Simulation summary

- lead chromate (space group I41/amd): DFT-PBE density ρ 5.48 g/cm3, energy relative to competing phases -93 meV/atom, cohesion energy 4.96 eV atom⁻¹; vs experimental value: PbCrO4 (P21/c): cohesive energy 2519.2 kJ/mol (298 K); PbCrO4 (crocoite, P21/c): density 6.12 g/cm³ (artificial)
- Sr2Os3B5 (space group C2): DFT-PBE density ρ 8.98 g/cm3, energy relative to competing phases -42 meV/atom, cohesion energy 6.28 eV atom⁻¹, DOS at the Fermi level 0.36 per eV per atom
- Cs3InO3 (space group C2/m): DFT (r2SCAN) density ρ 5.26 g/cm3, energy relative to competing phases 8 meV/atom, cohesion energy 3.37 eV atom⁻¹
- MgMn5As4 (space group Ima2): DFT (r2SCAN) density ρ 4.65 g/cm3, cohesion energy 3.40 eV atom⁻¹
- LiMg3S2Br3 (space group P3m1): r2SCAN+rVV10 density ρ 3.26 g/cm3, energy relative to competing phases 59 meV/atom, cohesion energy 3.62 eV atom⁻¹
- Tl2HgTe4 (space group I-42d), no spin: r2SCAN+rVV10 density ρ 6.89 g/cm3, cohesion energy 2.29 eV atom⁻¹
- Cs2ZnRu(CN)6 (space group Fm-3m): r2SCAN+rVV10 density ρ 3.32 g/cm3, energy relative to competing phases -21 meV/atom, cohesion energy 5.57 eV atom⁻¹
- FeTi2O5 (space group Cc): r2SCAN+U density ρ 4.48 g/cm3, energy relative to competing phases 20 meV/atom
- Zn3Fe3O8 (space group R-3m): r2SCAN+U density ρ 5.50 g/cm3, energy relative to competing phases 76 meV/atom, DOS at the Fermi level 0.46 per eV per atom
- RbPS3 (space group R3m): DFT (r2SCAN) density ρ 2.28 g/cm3, energy relative to competing phases 53 meV/atom, cohesion energy 3.36 eV atom⁻¹
- SrPtGe2Sb (space group I4mm): DFT (r2SCAN) density ρ 8.01 g/cm3, energy relative to competing phases 54 meV/atom, cohesion energy 4.20 eV atom⁻¹, DOS at the Fermi level 0.23 per eV per atom
- Na3MnThCl9 (space group P321): r2SCAN+U+rVV10 density ρ 3.02 g/cm3, energy relative to competing phases 29 meV/atom
- AcTaO4 (space group Cmc21): DFT (r2SCAN) density ρ 9.18 g/cm3, energy relative to competing phases -86 meV/atom, cohesion energy 7.34 eV atom⁻¹
- cobalt pyrovanadate (space group C2/c): r2SCAN+U density ρ 3.73 g/cm3
- Li2Mn3Te4 (space group I-42m): r2SCAN+rVV10 density ρ 4.51 g/cm3, energy relative to competing phases 87 meV/atom, cohesion energy 3.31 eV atom⁻¹
- Ba3CuGe5 (space group P-62m): r2SCAN+rVV10 density ρ 5.84 g/cm3, cohesion energy 4.07 eV atom⁻¹, DOS at the Fermi level 0.26 per eV per atom
- LaZnPO (space group P4/nmm): DFT-PBE density ρ 5.69 g/cm3, energy relative to competing phases 7 meV/atom, cohesion energy 4.87 eV atom⁻¹
- Ru2OsIr (space group Pmm2): DFT (r2SCAN) density ρ 17.60 g/cm3, energy relative to competing phases 6 meV/atom, cohesion energy 6.99 eV atom⁻¹, DOS at the Fermi level 0.74 per eV per atom
- Ag2Pt2O7 (space group Fd-3m): DFT (r2SCAN) density ρ 9.39 g/cm3, cohesion energy 3.77 eV atom⁻¹, DOS at the Fermi level 0.28 per eV per atom
- LaRuIn5 (space group P4/mmm): DFT (r2SCAN) density ρ 7.96 g/cm3, energy relative to competing phases -6 meV/atom, cohesion energy 3.61 eV atom⁻¹, DOS at the Fermi level 0.37 per eV per atom
- V5O11 (space group P-1): DFT (r2SCAN) density ρ 3.55 g/cm3, energy relative to competing phases 33 meV/atom, cohesion energy 5.96 eV atom⁻¹
- strontium phosphide (space group P-3m1): LAK density ρ 3.33 g/cm3; vs experimental value: Sr3P2 (phase not stated): density 2.68 g/cm³
- CsFePO4 (space group Pnma): r2SCAN+rVV10 density ρ 4.00 g/cm3, energy relative to competing phases 23 meV/atom, cohesion energy 5.15 eV atom⁻¹
- Al2VO4(PO4) (space group P2221): r2SCAN+U density ρ 2.25 g/cm3, energy relative to competing phases 34 meV/atom
- MnMoO4 (space group I41/a): DFT (r2SCAN) density ρ 5.26 g/cm3, energy relative to competing phases 51 meV/atom, cohesion energy 5.48 eV atom⁻¹; vs experimental value: MnMoO4 (monoclinic, C2/m): density 4.05 g/cm³ (298 K)
- β-copper pyrophosphate: vdW-DF3-opt2 density ρ 4.07 g/cm3, energy relative to competing phases -21 meV/atom; vs experimental value: Cu2P2O7 (C2/c): density 4.15 g/cm³
- ThZr2I6 (space group P63/mcm): r2SCAN+rVV10 density ρ 6.52 g/cm3, energy relative to competing phases 55 meV/atom, cohesion energy 4.08 eV atom⁻¹
- BeCN2 (space group Pna21): DFT (r2SCAN) density ρ 3.32 g/cm3, energy relative to competing phases 66 meV/atom, cohesion energy 5.72 eV atom⁻¹
- Hg2AlCrF5 (space group Cmmm): r2SCAN+U density ρ 6.01 g/cm3, energy relative to competing phases 62 meV/atom
- skutterudite nickel triphosphide: DFT (r2SCAN) density ρ 4.25 g/cm3, energy relative to competing phases -6 meV/atom, cohesion energy 4.04 eV atom⁻¹, DOS at the Fermi level 0.48 per eV per atom; vs experimental value: density 4.16 g/cm³ (pycnometry)
- elpasolite Rb2NaCrF6: r2SCAN+U density ρ 4.04 g/cm3, energy relative to competing phases -69 meV/atom
- BaMg4Si3 (space group P4/mmm): DFT (r2SCAN) density ρ 2.90 g/cm3, energy relative to competing phases -11 meV/atom, cohesion energy 3.20 eV atom⁻¹, DOS at the Fermi level 0.11 per eV per atom